Task: estimate the DFT-r2SCAN result for a (1 1 1)-oriented AlZnTi2 surface in #123.
Answer: specific surface energy 1.79 J/m2

Task: estimate the DFT-r2SCAN result for a (01-15)-oriented AlFe3Sc2 surface in #166.
Answer: specific surface energy 1.84 J/m2

Task: estimate the DFT-r2SCAN result for the (201) surface of MgCdGa4S8 in P-4 (remark: perhaps lowered by a distortion).
Answer: specific surface energy 0.61 J/m2

Task: estimate the DFT-r2SCAN result for the (101) surface of SrMgZnSn2 in P4/nmm.
Answer: specific surface energy 0.65 J/m2

Task: estimate the r2SCAN+rVV10 result for the (10-11) surface of SrGe2 in P-3m1.
Answer: specific surface energy 0.83 J/m2

Task: estimate the r2SCAN+rVV10 result for a (1 2 1)-oriented AlSr2SbO6 surface in #87.
Answer: specific surface energy 1.71 J/m2

Task: estimate the DFT-r2SCAN result for a (2 1 1)-oriented Gd4Na5Si4O16F surface in #82.
Answer: specific surface energy 1.07 J/m2

Q: What does DFT-r2SCAN give for a (3 1 1)-oriented Nb2SrO6 surface in #60?
A: The specific surface energy is 0.89 J/m2.